{"compound": "Ag5Ga2Zn4", "space_group": "#12", "method": "r2SCAN", "4d-projected electron count per Ag site in the occupied bands": 9.8, "DOS-weighted average of E − E_F over occupied Ag 4d states [eV]": -5.48, "3d-projected electron count per Zn site in the occupied bands": 10, "DOS-weighted average of E − E_F over occupied Zn 3d states [eV]": -7.93, "4s-projected electron count per Ga site in the occupied bands": 1.5, "DOS-weighted average of E − E_F over occupied Ga 4s states [eV]": -6.57}